Within DFT-r2SCAN, TaMoC (space group P4/nmm) is found to have a plasma energy (a) of 6.2 eV and a plasma energy (c) of 5.7 eV.

orthorhombic Y₃Ge₅ was studied in DFT-r2SCAN, where its plasma energy equals 2.6 eV, its root mean square Fermi speed equals 0.38 ×10⁶ m/s, its coupling weighted logarithmic mean phonon energy equals 11 meV, its coupling weighted root mean square phonon energy equals 14 meV, its lambda times mean square phonon energy equals 170 meV² and its phonon energy below which half of lambda lies equals 10 meV.

Within PBEsol + spin-orbit coupling, WP2 (space group Cmc21) is found to have a plasma energy of 2.3 eV, a root mean square Fermi speed of 0.38 ×10⁶ m/s, a coupling weighted logarithmic mean phonon energy of 26 meV, a coupling weighted root mean square phonon energy of 32 meV, a lambda times mean square phonon energy of 220 meV² and a phonon energy below which half of lambda lies of 22 meV.

HfZr₂C₃ (space group P-3m1) was studied in PBEsol + spin-orbit coupling, where its plasma energy (a) equals 3.1 eV and its plasma energy (c) equals 3.2 eV.

NdPtAl (space group Pnma) was studied in DFT-r2SCAN, where its plasma energy (a) equals 3.4 eV, its plasma energy (b) equals 3.7 eV and its plasma energy (c) equals 2.6 eV.

Within DFT-r2SCAN, Ca3Mg4Ga4 (space group Immm) is found to have a plasma energy (a) of 4.2 eV, a plasma energy (b) of 4.0 eV and a plasma energy (c) of 3.5 eV.

Within DFT-r2SCAN, CaMg₂Rh (space group Pnma) is found to have a plasma energy of 3.8 eV, a root mean square Fermi speed of 0.50 ×10⁶ m/s, a states of both spins at Fermi level of 0.49 per eV per atom, an electron phonon coupling lambda of 0.25, a transport electron phonon coupling of 0.25 and a phonon energy below which half of the transport coupling lies of 13 meV.

Zr₂Ti₂C₃ (space group C2/m) was studied in DFT-r2SCAN, where its plasma energy equals 3.5 eV, its root mean square Fermi speed equals 0.40 ×10⁶ m/s, its states of both spins at Fermi level equals 0.37 per eV per atom, its electron phonon coupling lambda equals 0.28, its transport electron phonon coupling equals 0.31 and its phonon energy below which half of the transport coupling lies equals 36 meV.

ordered W₀.₇₅Mo₀.₂₅ (space group P4/mmm) was studied in DFT-r2SCAN, where its plasma energy equals 7.5 eV, its root mean square Fermi speed equals 0.90 ×10⁶ m/s, its coupling weighted logarithmic mean phonon energy equals 20 meV, its coupling weighted root mean square phonon energy equals 22 meV, its lambda times mean square phonon energy equals 140 meV² and its phonon energy below which half of lambda lies equals 21 meV.

Within PBEsol + spin-orbit coupling, ZrIrSi (space group Pnma) is found to have a plasma energy of 2.7 eV, a root mean square Fermi speed of 0.27 ×10⁶ m/s, a coupling weighted logarithmic mean phonon energy of 18 meV, a coupling weighted root mean square phonon energy of 23 meV, a lambda times mean square phonon energy of 280 meV² and a phonon energy below which half of lambda lies of 15 meV.

Within DFT-r2SCAN, SrPd₂Ge₂ (space group I4/mmm) is found to have a plasma energy (a) of 5.4 eV and a plasma energy (c) of 5.6 eV.

Within DFT-r2SCAN, NaBa₂O (space group Cmme) is found to have a plasma energy (a) of 2.4 eV, a plasma energy (b) of 2.7 eV and a plasma energy (c) of 2.1 eV.

Within DFT-r2SCAN, ZrCuSiP (space group P4/nmm) is found to have a plasma energy of 3.3 eV, a root mean square Fermi speed of 0.67 ×10⁶ m/s, a states of both spins at Fermi level of 0.14 per eV per atom, an electron phonon coupling lambda of 0.16, a transport electron phonon coupling of 0.16 and a phonon energy below which half of the transport coupling lies of 35 meV.

Ta₅Al₃C (space group P6₃/mcm) was studied in PBEsol + spin-orbit coupling, where its plasma energy (a) equals 1.6 eV and its plasma energy (c) equals 3.3 eV.

Within DFT-r2SCAN, SrPd₂Al (space group Pmmn) is found to have a plasma energy of 4.6 eV, a root mean square Fermi speed of 0.74 ×10⁶ m/s, a states of both spins at Fermi level of 0.33 per eV per atom, an electron phonon coupling lambda of 0.21, a transport electron phonon coupling of 0.21 and a phonon energy below which half of the transport coupling lies of 12 meV.

CaMnCoGe₂ (space group I-4m2) was studied in DFT-PBEsol, where its plasma energy (carriers by spin, majority) equals 2.8 eV, its states at Fermi level (carriers by spin, majority) equals 0.19 per eV per atom, its electron phonon coupling lambda (carriers by spin, majority) equals 0.27, its transport electron phonon coupling (carriers by spin, majority) equals 0.27, its plasma energy (carriers by spin, minority) equals 1.4 eV and its states at Fermi level (carriers by spin, minority) equals 0.22 per eV per atom.